Q: What does revM06 give for Pb5Sn3S8 (Pmm2)?
A: The theoretical E_gap is 1.7 eV.

Q: What does LDA give for Sc5GeSe3S2 (Cm)?
A: The theoretical E_gap is 0.0 eV.

Task: estimate the HSE06 result for Al3Sc2Ge2 (C2/m).
Answer: theoretical E_gap 0.0 eV

Q: What does HSE06 give for a MoW2Nb2(010) slab (Fmm2) (9.0 Å slab)?
A: The theoretical E_gap is 0.0 eV.

Q: What does vdW-DF2 give for a Cu2GeSSe2(100) slab (Cmc2_1) (11.5 Å slab)?
A: The theoretical E_gap is 0.4 eV.

Task: estimate the HSE03 result for Ti4CrN4 (I4/m).
Answer: theoretical E_gap 0.0 eV

Task: estimate the PBEsol+DMFT result for Ni3PdCoFe3 (Pmm2).
Answer: theoretical E_gap 0.0 eV

Task: estimate the HSE06 result for In4Ni2MgCa (Amm2).
Answer: theoretical E_gap 0.0 eV